Calculated properties

With LDA, we obtain for Ru3Pt4NiAl4 (space group Cm) a density of states N(E) averaged over approximately EF ± 0.4 eV of 0.749 states/eV per atom.
Calculations on InGa3AsSb3 (space group R3m) with r²SCAN+D4 yield a density of states N(E) averaged over approximately EF ± 0.4 eV of 0.048 states/eV per atom.
With LDA, we obtain for Nb at the Ta position (Nb_Ta) in TaIrCo (space group P6_3/mmc) (16.7% Nb doping) a density of states N(E) averaged over approximately EF ± 0.4 eV of 0.688 states/eV per atom.
With PBEsol, we obtain for a neutral vacancy on the In sublattice (V_In) (site 2 of 3) in Au4In7Bi (space group P-43m) (24-atom host supercell) a density of states N(E) averaged over approximately EF ± 0.4 eV of 0.357 states/eV per atom.
With HISS, we obtain for Rh2ZnIn5 (space group P4_2/m) a density of states N(E) averaged over approximately EF ± 0.4 eV of 0.266 states/eV per atom.
Calculations on Fe at the Ru position (Fe_Ru) in MnRuNiAl (space group F-43m) (substituted fraction x = 1/8) with PBEsol yield a density of states N(E) averaged over approximately EF ± 0.4 eV of 0.709 states/eV per atom, a spin polarization near EF of 56.47 %, a net spin magnetization integrated over the cell of 31.8 μ_B and a largest atomic spin magnetic moment of 2.991 μ_B.
Calculations on a neutral vacancy on the Pt sublattice (V_Pt) (site 3 of 4) in La2MnPt9 (space group P4/mmm) (24-atom host supercell) with r2SCAN yield a density of states N(E) averaged over approximately EF ± 0.4 eV of 0.609 states/eV per atom, a spin polarization near EF of 3.74 %, a net spin magnetization integrated over the cell of 9.885 μ_B and a largest atomic spin magnetic moment of 4.144 μ_B.
Calculations on a neutral Ga vacancy (14-fold site) in ScCoGa3 (space group Pm-3m) (30-atom cell) with HSE06 yield a density of states N(E) averaged over approximately EF ± 0.4 eV of 0.339 states/eV per atom.
With MS-PBEl, we obtain for W at the Ga position (W_Ga) in B2 CoGa (space group Pm-3m) (substituted fraction x = 1/16) a density of states N(E) averaged over approximately EF ± 0.4 eV of 0.448 states/eV per atom, a spin polarization near EF of 31.04 %, a net spin magnetization integrated over the cell of 8.124 μ_B and a largest atomic spin magnetic moment of 0.695 μ_B.
Calculations on Ba3ScRu2O9 (space group P-3m1) with PBEsol yield a density of states N(E) averaged over approximately EF ± 0.4 eV of 0.525 states/eV per atom and a largest atomic spin magnetic moment of 0.888 μ_B.
Calculations on Ca3Ir4Ge4 (space group I-43m) with optB86b-vdW yield a density of states N(E) averaged over approximately EF ± 0.4 eV of 0.421 states/eV per atom.
Calculations on Sn substituting for Al in Pd2Au2Al (space group I4/mmm) (1 in 5) with HSE06 yield a density of states N(E) averaged over approximately EF ± 0.4 eV of 0.262 states/eV per atom.